hexagonal Ge$_2$Sb$_2$Te$_5$ was studied in HSE06 hybrid DFT, where its calculated band-gap energy equals 0.43 eV. When it is measured, the optical gap is 0.5 eV (hexagonal).

rhenium oxide (ReO$_3$) [No. 182] ((0001) biaxial strain, ε = +1.5%) was studied in DFT (PBEsol), where its calculated band-gap energy equals 0.00 eV. When unstrained ReO3 (phase not stated) is measured, the band gap is 0 eV (metallic, no gap).

Within GW (G0W0 from PBE), gallium scandium oxide (GaSc$_3$O$_6$) [No. 146] ((0001) biaxial strain, ε = +1%) is found to have a calculated band-gap energy of 6.29 eV.

Within HSE06@PBE, Ge$_2$SbAsSe$_5$ [No. 156] is found to have a calculated band-gap energy of 0.38 eV.

ordered InSe$_{0.5}$S$_{0.5}$ [No. 164] (-4.5% biaxial strain in (0001), no Poisson relaxation) was studied in PBE+D2, where its calculated band-gap energy equals 1.14 eV.

ordered W$_{0.25}$Mo$_{0.75}$Ru [No. 187] was studied in DFT-LDA, where its calculated band-gap energy equals 0.00 eV.

PbSiC$_2$ [No. 186] was studied in DFT (PBE), where its calculated band-gap energy equals 0.75 eV.

Within HSEsol, Ti$_2$PbCaO$_5$Se [No. 38] is found to have a calculated band-gap energy of 2.08 eV.

MoVP2 [Imm2] was studied in rVV10, where its calculated band-gap energy equals 0.00 eV.

Within LAK, PbGeSSe [No. 123] (keeping the PbSnSSe lattice) is found to have a calculated band-gap energy of 0.40 eV.

Within GW (G0W0 from PBEsol), ordered Ge$_{0.5}$Sn$_{0.5}$O$_2$ [No. 65] is found to have a calculated band-gap energy of 2.13 eV.

Within DFT (PBEsol), barium calcium zirconium oxide (BaCaZr$_2$O$_6$) [No. 123] (P = 8 GPa) is found to have a calculated band-gap energy of 3.23 eV.